DFT-r2SCAN run on CaInGaO4 in Pnma finished: density = 5.97 g cm⁻³, energy relative to the most stable decomposition products = 39 meV per atom, cohesion energy = 5.00 eV per atom
DFT-r2SCAN run on Cs6Rb3AuO in Ama2 finished: density = 2.54 g cm⁻³, energy relative to the most stable decomposition products = 45 meV per atom, cohesion energy = 1.50 eV per atom, electronic DOS g(EF) = 0.34 per eV per atom
DFT-r2SCAN run on Nd4Ti3O12 (0001) in R-3 (remark: 4f levels left out) finished: IP = 5.9 eV
DFT-r2SCAN run on tetragonal MnFeAs finished: bulk modulus B = 97 GPa